Relaxed structures from a DFT study of Zn at the coincidence interface of Rh(111) with N-terminated WC-type TaN(0001)

They can include metastable forms and reference structures, such as a clean host or a free molecule. Learned potentials proposed many of the starting structures, and made any amorphous part.

A periodic cell (N52Rh95Ta39Zn), relaxed in r2SCAN with the first 42 atoms held:
187
Lattice="10.7495 0 0 -5.3747 9.3093 0 -5.3747 3.1031 22.7178" pbc="T T T"
Ta 5.364 3.093 19.242
Ta -2.479 3.802 19.221
Ta 3.282 5.258 19.212
Ta -4.564 5.951 19.209
Ta -1.654 6.655 19.212
Ta 1.223 7.398 19.221
Ta -6.622 8.13 19.209
Ta -3.706 8.823 19.209
Ta -0.821 9.541 19.242
Ta -8.687 10.27 19.242
Ta -5.771 10.991 19.212
Ta -2.888 11.704 19.221
Ta 0.41 4.532 19.253
N -2.947 5.473 20.343
N 2.905 6.968 20.343
N -4.964 7.635 20.312
N -4.101 10.463 20.343
N -0.821 3.292 20.441
N 2.099 4.085 20.441
N -5.826 4.811 20.35
N -0.047 6.218 20.441
N -2.087 8.3 20.35
N 0.832 9.041 20.45
N -6.979 9.793 20.35
N -1.27 11.221 20.45
N -9.081 11.952 20.45
Rh 0.444 7.637 22.11
Rh -7.671 12.317 22.11
Rh -2.291 12.259 22.11
Rh 1.814 5.198 22.228
Rh -6.22 5.251 22.236
Rh -3.533 5.37 22.234
Rh -0.868 5.414 22.228
Rh -7.641 7.527 22.234
Rh -2.272 7.739 22.236
Rh -9.038 9.901 22.182
Rh -6.401 9.914 22.236
Rh -3.719 10.006 22.234
Rh -0.965 10.03 22.182
Rh -10.265 12.283 22.182
Rh -5.089 12.293 22.228
Rh -4.964 7.635 22.28
Rh 0.447 1.423 1.695
Rh 3.118 1.442 1.671
Rh 5.783 1.427 1.691
Rh 8.486 1.411 1.691
Rh -0.923 3.744 1.709
Rh 7.128 3.729 1.674
Rh 1.76 3.772 1.704
Rh 4.442 3.778 1.685
Rh -2.297 6.051 1.688
Rh 0.393 6.077 1.703
Rh 3.081 6.111 1.691
Rh 5.769 6.069 1.656
Rh -3.604 8.399 1.653
Rh -0.955 8.396 1.687
Rh 1.73 8.417 1.673
Rh 4.438 8.425 1.655
Rh -0.939 0.642 3.862
Rh 1.753 0.644 3.863
Rh 7.125 0.647 3.862
Rh 4.44 0.651 3.867
Rh -2.285 2.971 3.876
Rh 0.412 2.97 3.884
Rh 3.105 2.97 3.878
Rh 5.787 2.971 3.869
Rh -3.626 5.305 3.872
Rh -0.94 5.306 3.881
Rh 1.759 5.309 3.887
Rh 4.451 5.301 3.866
Rh -4.963 7.631 3.857
Rh -2.278 7.639 3.864
Rh 0.408 7.638 3.877
Rh 3.101 7.633 3.873
Rh -4.955 9.187 6.048
Rh -0.934 2.2 6.067
Rh 1.763 2.195 6.069
Rh 4.442 2.181 6.098
Rh 7.123 2.192 6.088
Rh -2.281 4.514 6.066
Rh 0.406 4.526 6.062
Rh 3.093 4.522 6.065
Rh 5.775 4.515 6.072
Rh -3.619 6.845 6.054
Rh -0.934 6.855 6.07
Rh 1.742 6.867 6.075
Rh 4.434 6.861 6.054
Rh -2.272 9.175 6.069
Rh 0.409 9.183 6.086
Rh 3.095 9.194 6.067
Rh 0.376 1.411 8.243
Rh 3.124 6.047 8.244
Rh -2.266 6.101 8.237
Rh 5.793 6.075 8.235
Rh -3.624 8.409 8.234
Rh 4.444 8.398 8.237
Rh 3.084 1.407 8.287
Rh 5.783 1.418 8.275
Rh 8.439 1.432 8.274
Rh 1.747 3.706 8.255
Rh 4.442 3.711 8.281
Rh -0.963 3.781 8.252
Rh 7.119 3.764 8.278
Rh 0.458 6.077 8.254
Zn -0.894 8.403 8.317
Rh 1.782 8.394 8.282
Rh 0.29 2.977 10.405
Rh 1.82 5.195 10.418
Rh 4.501 5.246 10.414
Rh -3.568 5.378 10.426
Rh -0.872 5.42 10.4
Rh 3.149 7.541 10.434
Rh -4.963 7.625 10.384
Rh -2.266 7.699 10.425
Rh -6.381 9.932 10.416
Rh -3.705 9.953 10.432
Rh 3.023 2.912 10.543
Rh 5.831 2.979 10.496
Rh -2.287 3.075 10.54
Rh 1.734 9.918 10.481
Rh -0.95 10.01 10.516
Rh 0.527 7.588 10.55
N 4.12 1.918 12.204
N 7.033 2.63 12.198
N -0.828 3.283 12.215
N 2.109 4.092 12.222
N -0.059 6.236 12.216
N 0.82 9.059 12.193
N 4.932 4.828 12.303
N -2.951 5.476 12.311
N 2.913 6.972 12.317
N -4.966 7.638 12.349
N -2.087 8.325 12.298
N -6.978 9.782 12.3
N -4.103 10.463 12.311
Ta 2.489 2.402 13.43
Ta 5.367 3.103 13.415
Ta -2.478 3.799 13.429
Ta 0.408 4.537 13.392
Ta 3.278 5.262 13.443
Ta -1.658 6.661 13.435
Ta 1.217 7.404 13.43
Ta -3.701 8.827 13.448
Ta -0.823 9.549 13.418
Ta 2.064 10.269 13.413
Ta -5.77 10.996 13.439
Ta -4.561 5.953 13.453
Ta -6.625 8.136 13.452
N -3.724 2.616 14.904
N -0.821 3.341 14.911
N 2.058 4.066 14.914
N 4.953 4.764 14.928
N -2.898 5.468 14.931
N -0.011 6.198 14.91
N 2.87 6.933 14.933
N -4.963 7.638 14.942
N -2.061 8.354 14.928
N 0.818 9.073 14.903
N -7.037 9.796 14.927
N -4.118 10.512 14.931
N -1.237 11.224 14.906
Ta 2.483 2.391 16.327
Ta 5.372 3.099 16.328
Ta -2.483 3.811 16.326
Ta 0.41 4.534 16.325
Ta 3.297 5.253 16.328
Ta -4.553 5.959 16.329
Ta -1.657 6.675 16.326
Ta 1.23 7.4 16.327
Ta -6.623 8.12 16.329
Ta -3.717 8.832 16.328
Ta -0.828 9.549 16.329
Ta 2.062 10.264 16.328
Ta -5.785 10.983 16.326
N -0.82 3.339 17.74
N 2.059 4.065 17.74
N 4.951 4.765 17.729
N -2.899 5.467 17.722
N -0.009 6.195 17.74
N 2.874 6.932 17.722
N -4.964 7.636 17.716
N -2.059 8.349 17.729
N -7.034 9.795 17.729
N -4.118 10.509 17.722
N -3.724 2.616 17.751
N 0.817 9.071 17.751
N -1.237 11.221 17.751

A periodic cell (N52Rh95Ta39Zn), relaxed in r2SCAN with the first 42 atoms held:
187
Lattice="10.7495 0 0 -5.3747 9.3093 0 -5.3747 3.1031 22.7178" pbc="T T T"
Ta 5.364 3.093 19.242
Ta -2.479 3.802 19.221
Ta 3.282 5.258 19.212
Ta -4.564 5.951 19.209
Ta -1.654 6.655 19.212
Ta 1.223 7.398 19.221
Ta -6.622 8.13 19.209
Ta -3.706 8.823 19.209
Ta -0.821 9.541 19.242
Ta -8.687 10.27 19.242
Ta -5.771 10.991 19.212
Ta -2.888 11.704 19.221
Ta 0.41 4.532 19.253
N -2.947 5.473 20.343
N 2.905 6.968 20.343
N -4.964 7.635 20.312
N -4.101 10.463 20.343
N -0.821 3.292 20.441
N 2.099 4.085 20.441
N -5.826 4.811 20.35
N -0.047 6.218 20.441
N -2.087 8.3 20.35
N 0.832 9.041 20.45
N -6.979 9.793 20.35
N -1.27 11.221 20.45
N -9.081 11.952 20.45
Rh 0.444 7.637 22.11
Rh -7.671 12.317 22.11
Rh -2.291 12.259 22.11
Rh 1.814 5.198 22.228
Rh -6.22 5.251 22.236
Rh -3.533 5.37 22.234
Rh -0.868 5.414 22.228
Rh -7.641 7.527 22.234
Rh -2.272 7.739 22.236
Rh -9.038 9.901 22.182
Rh -6.401 9.914 22.236
Rh -3.719 10.006 22.234
Rh -0.965 10.03 22.182
Rh -10.265 12.283 22.182
Rh -5.089 12.293 22.228
Rh -4.964 7.635 22.28
Rh 0.441 1.429 1.694
Rh 3.117 1.444 1.674
Rh 5.783 1.428 1.694
Rh 8.488 1.415 1.684
Rh -0.925 3.741 1.702
Rh 7.128 3.729 1.675
Rh 1.758 3.774 1.703
Rh 4.44 3.779 1.686
Rh -2.298 6.051 1.688
Rh 0.39 6.078 1.705
Rh 3.08 6.111 1.689
Rh 5.767 6.069 1.655
Rh -3.605 8.401 1.661
Rh -0.958 8.4 1.682
Rh 1.726 8.42 1.672
Rh 4.432 8.425 1.662
Rh -0.943 0.645 3.862
Rh 1.752 0.647 3.872
Rh 7.119 0.649 3.868
Rh 4.438 0.657 3.868
Rh -2.287 2.975 3.877
Rh 0.408 2.97 3.877
Rh 3.099 2.976 3.879
Rh 5.785 2.976 3.868
Rh -3.63 5.309 3.872
Rh -0.941 5.309 3.885
Rh 1.751 5.312 3.886
Rh 4.445 5.304 3.866
Rh -4.967 7.634 3.854
Rh -2.286 7.642 3.857
Rh 0.403 7.641 3.875
Rh 3.1 7.638 3.864
Rh -3.628 6.853 6.048
Rh 4.428 6.867 6.049
Rh -0.936 2.205 6.057
Rh 1.756 2.204 6.071
Rh 4.436 2.197 6.093
Rh 7.118 2.203 6.091
Rh -2.284 4.523 6.071
Rh 0.405 4.528 6.072
Rh 3.083 4.536 6.067
Rh 5.769 4.525 6.072
Rh -0.941 6.855 6.061
Rh 1.747 6.869 6.061
Rh -4.963 9.188 6.054
Rh -2.272 9.177 6.068
Rh 0.408 9.18 6.096
Rh 3.09 9.194 6.07
Rh 0.364 1.425 8.239
Rh -0.975 3.768 8.247
Rh -2.285 6.123 8.235
Rh 3.122 6.054 8.242
Rh 5.785 6.081 8.239
Rh -3.627 8.414 8.235
Rh 4.427 8.401 8.235
Rh 3.08 1.415 8.283
Rh 5.778 1.426 8.272
Rh 8.436 1.445 8.277
Rh 1.745 3.709 8.257
Rh 4.433 3.724 8.282
Rh 7.116 3.776 8.283
Zn 0.437 6.102 8.259
Rh -0.92 8.435 8.28
Rh 1.767 8.417 8.284
Rh 0.285 2.994 10.398
Rh 1.814 5.213 10.408
Rh 4.496 5.251 10.424
Rh -3.566 5.383 10.434
Rh -0.87 5.417 10.367
Rh 3.129 7.55 10.423
Rh -4.971 7.635 10.383
Rh -2.261 7.705 10.421
Rh -6.388 9.941 10.417
Rh -3.72 9.972 10.427
Rh 5.827 2.981 10.486
Rh 1.726 9.923 10.496
Rh -0.965 10.004 10.496
Rh 3.006 2.928 10.563
Rh -2.292 3.081 10.555
Rh 0.493 7.599 10.561
N 4.123 1.912 12.203
N 7.037 2.631 12.201
N -0.827 3.28 12.216
N 2.119 4.078 12.215
N -0.048 6.241 12.208
N 0.827 9.065 12.202
N 4.934 4.817 12.304
N -2.956 5.481 12.316
N 2.912 6.968 12.312
N -4.961 7.636 12.348
N -2.1 8.311 12.3
N -6.975 9.78 12.302
N -4.105 10.455 12.314
Ta 2.492 2.396 13.431
Ta 5.369 3.098 13.416
Ta -2.474 3.801 13.43
Ta 0.412 4.537 13.385
Ta 3.281 5.257 13.445
Ta -1.651 6.654 13.434
Ta 1.222 7.399 13.43
Ta -0.822 9.542 13.415
Ta 2.07 10.27 13.414
Ta -5.768 10.995 13.44
Ta -4.567 5.95 13.454
Ta -6.624 8.131 13.452
Ta -3.702 8.826 13.453
N -3.722 2.616 14.904
N -0.818 3.34 14.91
N 2.06 4.064 14.912
N 4.954 4.762 14.929
N -2.895 5.466 14.932
N -0.007 6.195 14.909
N 2.873 6.931 14.933
N -4.964 7.636 14.943
N -2.058 8.351 14.927
N 0.818 9.072 14.903
N -7.036 9.793 14.928
N -4.118 10.511 14.933
N -1.234 11.22 14.905
Ta 2.484 2.389 16.328
Ta 5.373 3.097 16.329
Ta -2.481 3.81 16.327
Ta 0.411 4.532 16.324
Ta 3.298 5.251 16.328
Ta -4.552 5.957 16.329
Ta -1.655 6.673 16.326
Ta 1.232 7.399 16.327
Ta -6.622 8.119 16.329
Ta -3.715 8.83 16.329
Ta -0.826 9.546 16.328
Ta 2.063 10.263 16.328
Ta -5.784 10.982 16.327
N -0.819 3.338 17.74
N 2.059 4.064 17.74
N 4.951 4.763 17.729
N -2.899 5.466 17.722
N -0.008 6.194 17.74
N 2.875 6.931 17.722
N -4.963 7.635 17.716
N -2.059 8.348 17.728
N -7.034 9.794 17.729
N -4.117 10.508 17.722
N -3.723 2.615 17.751
N 0.818 9.071 17.751
N -1.236 11.22 17.751

A periodic cell (N52Rh95Ta39Zn), relaxed in r2SCAN with the first 42 atoms held:
187
Lattice="10.7495 0 0 -5.3747 9.3093 0 -5.3747 3.1031 22.7178" pbc="T T T"
Ta 5.364 3.093 19.242
Ta -2.479 3.802 19.221
Ta 3.282 5.258 19.212
Ta -4.564 5.951 19.209
Ta -1.654 6.655 19.212
Ta 1.223 7.398 19.221
Ta -6.622 8.13 19.209
Ta -3.706 8.823 19.209
Ta -0.821 9.541 19.242
Ta -8.687 10.27 19.242
Ta -5.771 10.991 19.212
Ta -2.888 11.704 19.221
Ta 0.41 4.532 19.253
N -2.947 5.473 20.343
N 2.905 6.968 20.343
N -4.964 7.635 20.312
N -4.101 10.463 20.343
N -0.821 3.292 20.441
N 2.099 4.085 20.441
N -5.826 4.811 20.35
N -0.047 6.218 20.441
N -2.087 8.3 20.35
N 0.832 9.041 20.45
N -6.979 9.793 20.35
N -1.27 11.221 20.45
N -9.081 11.952 20.45
Rh 0.444 7.637 22.11
Rh -7.671 12.317 22.11
Rh -2.291 12.259 22.11
Rh 1.814 5.198 22.228
Rh -6.22 5.251 22.236
Rh -3.533 5.37 22.234
Rh -0.868 5.414 22.228
Rh -7.641 7.527 22.234
Rh -2.272 7.739 22.236
Rh -9.038 9.901 22.182
Rh -6.401 9.914 22.236
Rh -3.719 10.006 22.234
Rh -0.965 10.03 22.182
Rh -10.265 12.283 22.182
Rh -5.089 12.293 22.228
Rh -4.964 7.635 22.28
Rh 0.445 1.415 1.688
Rh 3.118 1.434 1.675
Rh 5.785 1.419 1.69
Rh 8.493 1.404 1.683
Rh -0.916 3.731 1.708
Rh 7.129 3.72 1.681
Rh 1.76 3.765 1.702
Rh 4.442 3.772 1.682
Rh -2.294 6.048 1.695
Rh 0.394 6.071 1.704
Rh 3.081 6.105 1.691
Rh 5.768 6.063 1.654
Rh -3.603 8.393 1.655
Rh -0.953 8.39 1.683
Rh 1.73 8.412 1.676
Rh 4.439 8.419 1.657
Rh -0.936 0.631 3.865
Rh 1.758 0.632 3.87
Rh 4.441 0.643 3.865
Rh 7.123 0.635 3.867
Rh -2.282 2.959 3.875
Rh 0.413 2.958 3.879
Rh 3.106 2.958 3.876
Rh 5.79 2.962 3.861
Rh -3.626 5.293 3.869
Rh -0.938 5.293 3.882
Rh 1.76 5.296 3.887
Rh 4.449 5.289 3.866
Rh -4.963 7.619 3.858
Rh -2.279 7.625 3.859
Rh 0.41 7.628 3.878
Rh 3.103 7.623 3.872
Rh -3.619 6.825 6.046
Rh -0.931 2.188 6.061
Rh 1.759 2.181 6.069
Rh 4.441 2.175 6.088
Rh 7.123 2.185 6.085
Rh -2.282 4.5 6.074
Rh 0.408 4.507 6.061
Rh 3.091 4.498 6.07
Rh 5.776 4.497 6.064
Rh -0.936 6.838 6.059
Rh 1.747 6.846 6.072
Rh 4.437 6.842 6.051
Rh -4.949 9.168 6.058
Rh -2.269 9.162 6.072
Rh 0.406 9.171 6.093
Rh 3.097 9.18 6.072
Rh 0.372 1.391 8.249
Rh 3.12 6.021 8.245
Rh -2.261 6.098 8.24
Rh 5.787 6.053 8.234
Rh -3.626 8.38 8.236
Rh 4.438 8.379 8.235
Zn 3.082 1.387 8.31
Rh 5.789 1.4 8.271
Rh 8.441 1.416 8.275
Rh -0.956 3.75 8.254
Rh 1.745 3.693 8.26
Rh 4.442 3.701 8.276
Rh 7.118 3.747 8.276
Rh 0.456 6.064 8.255
Rh -0.9 8.389 8.276
Rh 1.771 8.381 8.283
Rh 0.296 2.924 10.408
Rh 1.828 5.144 10.433
Rh 4.5 5.233 10.425
Rh -3.565 5.359 10.42
Rh -0.863 5.368 10.397
Rh 3.128 7.52 10.419
Rh -4.978 7.6 10.382
Rh -2.258 7.681 10.417
Rh -6.391 9.901 10.418
Rh 3.073 2.877 10.54
Rh 5.822 2.949 10.484
Rh -2.294 3.054 10.548
Rh -3.73 9.914 10.459
Rh -0.946 9.947 10.461
Rh 1.729 9.889 10.5
Rh 0.501 7.556 10.558
N 4.111 1.93 12.181
N 7.038 2.636 12.199
N -0.83 3.291 12.221
N 2.09 4.12 12.236
N -0.053 6.249 12.215
N 0.836 9.063 12.207
N 4.933 4.829 12.309
N -2.956 5.485 12.309
N 2.911 6.982 12.318
N -4.966 7.642 12.348
N -2.097 8.331 12.288
N -6.972 9.787 12.307
N -4.1 10.492 12.313
Ta 2.49 2.418 13.43
Ta 5.364 3.106 13.412
Ta -2.48 3.809 13.43
Ta 0.399 4.545 13.397
Ta 3.28 5.271 13.445
Ta -1.661 6.671 13.436
Ta 1.217 7.411 13.431
Ta -3.705 8.84 13.442
Ta -0.823 9.559 13.407
Ta 2.066 10.279 13.415
Ta -5.77 11.003 13.445
Ta -4.562 5.962 13.454
Ta -6.623 8.142 13.457
N -3.725 2.622 14.904
N -0.823 3.348 14.915
N 2.057 4.074 14.916
N 4.951 4.769 14.93
N -2.899 5.476 14.931
N -0.013 6.206 14.912
N 2.871 6.939 14.935
N -4.963 7.645 14.943
N -2.062 8.362 14.92
N 0.814 9.081 14.904
N -7.037 9.801 14.93
N -4.12 10.521 14.932
N -1.236 11.229 14.9
Ta 2.482 2.395 16.327
Ta 5.371 3.103 16.327
Ta -2.483 3.816 16.327
Ta 0.409 4.539 16.327
Ta 3.296 5.258 16.329
Ta -4.554 5.964 16.329
Ta -1.658 6.68 16.325
Ta 1.229 7.405 16.328
Ta -6.623 8.125 16.331
Ta -3.717 8.837 16.327
Ta -0.829 9.553 16.325
Ta 2.06 10.269 16.329
Ta -5.786 10.988 16.329
N -0.82 3.342 17.741
N 2.058 4.067 17.741
N 4.951 4.767 17.729
N -2.9 5.47 17.722
N -0.01 6.198 17.74
N 2.874 6.936 17.723
N -4.964 7.64 17.716
N -2.06 8.353 17.728
N -7.035 9.797 17.73
N -4.118 10.512 17.722
N -3.724 2.619 17.751
N 0.816 9.075 17.751
N -1.237 11.223 17.75

A periodic cell (N52Rh95Ta39Zn), relaxed in r2SCAN with the first 42 atoms held:
187
Lattice="10.7495 0 0 -5.3747 9.3093 0 -5.3747 3.1031 22.7178" pbc="T T T"
Ta 5.364 3.093 19.242
Ta -2.479 3.802 19.221
Ta 3.282 5.258 19.212
Ta -4.564 5.951 19.209
Ta -1.654 6.655 19.212
Ta 1.223 7.398 19.221
Ta -6.622 8.13 19.209
Ta -3.706 8.823 19.209
Ta -0.821 9.541 19.242
Ta -8.687 10.27 19.242
Ta -5.771 10.991 19.212
Ta -2.888 11.704 19.221
Ta 0.41 4.532 19.253
N -2.947 5.473 20.343
N 2.905 6.968 20.343
N -4.964 7.635 20.312
N -4.101 10.463 20.343
N -0.821 3.292 20.441
N 2.099 4.085 20.441
N -5.826 4.811 20.35
N -0.047 6.218 20.441
N -2.087 8.3 20.35
N 0.832 9.041 20.45
N -6.979 9.793 20.35
N -1.27 11.221 20.45
N -9.081 11.952 20.45
Rh 0.444 7.637 22.11
Rh -7.671 12.317 22.11
Rh -2.291 12.259 22.11
Rh 1.814 5.198 22.228
Rh -6.22 5.251 22.236
Rh -3.533 5.37 22.234
Rh -0.868 5.414 22.228
Rh -7.641 7.527 22.234
Rh -2.272 7.739 22.236
Rh -9.038 9.901 22.182
Rh -6.401 9.914 22.236
Rh -3.719 10.006 22.234
Rh -0.965 10.03 22.182
Rh -10.265 12.283 22.182
Rh -5.089 12.293 22.228
Rh -4.964 7.635 22.28
Rh 0.444 1.426 1.69
Rh 3.118 1.442 1.675
Rh 5.785 1.428 1.698
Rh 8.49 1.414 1.686
Rh -0.922 3.742 1.704
Rh 7.13 3.729 1.676
Rh 1.76 3.772 1.704
Rh 4.444 3.778 1.686
Rh -2.296 6.054 1.69
Rh 0.392 6.078 1.704
Rh 3.081 6.112 1.69
Rh 5.769 6.072 1.655
Rh -3.604 8.402 1.655
Rh -0.955 8.4 1.686
Rh 1.73 8.421 1.676
Rh 4.439 8.428 1.655
Rh -0.937 0.646 3.861
Rh 1.754 0.646 3.869
Rh 7.126 0.648 3.873
Rh 4.438 0.656 3.874
Rh -2.284 2.974 3.875
Rh 0.412 2.972 3.884
Rh 3.104 2.976 3.875
Rh 5.788 2.98 3.874
Rh -3.627 5.309 3.869
Rh -0.941 5.308 3.884
Rh 1.758 5.312 3.884
Rh 4.448 5.307 3.862
Rh -4.965 7.634 3.858
Rh -2.281 7.64 3.862
Rh 0.409 7.642 3.875
Rh 3.102 7.637 3.868
Rh -0.934 2.205 6.063
Rh 1.762 2.202 6.07
Rh 4.442 2.199 6.088
Rh 7.123 2.204 6.088
Rh -2.286 4.522 6.071
Rh 0.409 4.53 6.062
Rh 3.095 4.53 6.063
Rh 5.775 4.524 6.067
Rh -3.627 6.851 6.054
Rh -0.934 6.856 6.063
Rh 1.748 6.867 6.069
Rh 4.436 6.866 6.054
Rh -4.957 9.185 6.054
Rh -2.269 9.182 6.067
Rh 0.411 9.19 6.088
Rh 3.095 9.196 6.066
Rh 0.371 1.416 8.243
Rh -2.27 6.121 8.243
Rh 3.124 6.057 8.242
Rh 5.783 6.084 8.24
Rh -3.624 8.408 8.241
Rh 4.44 8.41 8.24
Rh 3.083 1.411 8.279
Rh 5.783 1.428 8.269
Rh 8.443 1.439 8.27
Rh 1.744 3.713 8.251
Rh 4.444 3.726 8.271
Rh -0.967 3.783 8.251
Rh 7.118 3.775 8.278
Rh 0.449 6.096 8.251
Rh -0.912 8.429 8.271
Rh 1.773 8.407 8.277
Rh 0.279 2.982 10.407
Rh 1.815 5.193 10.404
Rh 4.47 5.237 10.418
Rh -3.559 5.376 10.425
Rh -0.869 5.417 10.406
Rh 3.125 7.545 10.425
Zn -4.967 7.634 10.402
Rh -2.235 7.696 10.418
Rh -6.386 9.969 10.418
Rh -3.717 9.98 10.424
Rh 3.021 2.917 10.546
Rh 5.829 2.987 10.486
Rh -2.297 3.074 10.546
Rh 0.5 7.6 10.545
Rh 1.735 9.915 10.486
Rh -0.967 9.998 10.487
N 4.119 1.911 12.197
N 7.035 2.63 12.197
N -0.822 3.28 12.22
N 2.11 4.09 12.22
N -0.057 6.225 12.22
N 0.825 9.054 12.197
N 4.946 4.819 12.297
N -2.96 5.477 12.314
N 2.914 6.978 12.314
N -2.106 8.316 12.297
N -6.984 9.771 12.298
N -4.098 10.45 12.314
N -4.965 7.635 12.362
Ta 2.488 2.401 13.429
Ta 5.365 3.097 13.411
Ta -2.474 3.798 13.428
Ta 0.41 4.532 13.396
Ta 3.285 5.261 13.434
Ta -1.659 6.657 13.434
Ta 1.217 7.397 13.428
Ta -0.824 9.54 13.411
Ta 2.065 10.268 13.411
Ta -5.769 10.987 13.435
Ta -4.565 5.958 13.46
Ta -6.617 8.128 13.459
Ta -3.712 8.819 13.459
N -3.723 2.615 14.901
N -0.82 3.337 14.912
N 2.06 4.064 14.912
N 4.953 4.762 14.928
N -2.897 5.465 14.933
N -0.01 6.195 14.912
N 2.872 6.93 14.933
N -2.061 8.351 14.928
N 0.817 9.071 14.901
N -7.037 9.792 14.928
N -4.119 10.51 14.933
N -1.238 11.22 14.901
N -4.965 7.635 14.958
Ta 2.483 2.389 16.326
Ta 5.372 3.097 16.327
Ta -2.482 3.809 16.326
Ta 0.41 4.532 16.326
Ta 3.297 5.251 16.326
Ta -4.553 5.956 16.332
Ta -1.656 6.672 16.326
Ta 1.23 7.398 16.326
Ta -6.624 8.118 16.332
Ta -3.716 8.831 16.332
Ta -0.828 9.546 16.326
Ta 2.061 10.262 16.327
Ta -5.785 10.982 16.326
N -0.82 3.338 17.74
N 2.06 4.064 17.74
N 4.95 4.762 17.729
N -2.899 5.465 17.723
N -0.009 6.194 17.74
N 2.873 6.931 17.723
N -4.964 7.635 17.718
N -2.058 8.348 17.729
N -7.035 9.795 17.729
N -4.118 10.509 17.723
N -3.724 2.615 17.751
N 0.817 9.07 17.75
N -1.237 11.22 17.75
